Computed values

DFT-PBEsol predicts that α-cristobalite GeO2 (space group P41212) (+0.75% uniaxial strain along [100]) has a computed band gap of 3.37 eV. As measured, unstrained GeO2 (rutile, P42/mnm) has a band gap of 4.6 eV.

TASK predicts that tetragonal SnGe2SiS8 (space group P-4) (cell parameters taken from SnGe2SiSe8) has a computed band gap of 3.17 eV.

r2SCAN0 predicts that tetragonal ZnLiPSe4 (space group I-4) has a computed band gap of 3.58 eV.

hybrid DFT (HSE06) gives In4GaAlAs6 (space group P3m1) a computed band gap of 0.61 eV.

HISS gives rhombohedral Al4GaPSb4 (space group R3m) a computed band gap of 1.17 eV.

PBEsol0 gives MgInAlO4 (space group R3m) (+3% uniaxial strain along [0001]) a computed band gap of 4.82 eV.

HSE03 predicts that cubic TlIrRuHf (space group F-43m) (cell parameters taken from HfRuIrAl) has a computed band gap of 0.00 eV.

DFT (LDA) predicts that tetragonal Al2ScLa (space group P4/mmm) has a computed band gap of 0.00 eV.

DFT (r2SCAN) predicts that tetragonal MgH2 has a computed band gap of 4.38 eV.

r2SCAN-L gives K2HfTeO6 (space group Fm-3m) (+2.4% uniaxial strain along [001]) a computed band gap of 2.46 eV.

r2SCAN+D3(BJ)-ATM predicts that Zn2SiO4-II (at 9 gigapascals) has a computed band gap of 3.71 eV. Experiment gives Zn2SiO4 (willemite, R-3) at ambient pressure a band gap of 5.4 eV.

revPBE0 gives Sr6SiGeO2 (space group Imm2) a computed band gap of 1.29 eV.

hybrid DFT (HSE06) predicts that tetragonal Hg3BeS4 (space group I-42m) has a computed band gap of 1.39 eV.

SCAN predicts that β-Mg2Si has a computed band gap of 0.44 eV. Measurements on it find a band gap of 0.78 eV (antifluorite, indirect, extrapolated to 0 K, electrical measurements).

HISS+SOC gives Mg2ScZn (space group F-43m) a computed band gap of 0.00 eV.

r2SCANh gives tetragonal AlB4N5 (space group I-4m2) (under uniaxial strain of +2% in the [110] direction) a computed band gap of 4.53 eV.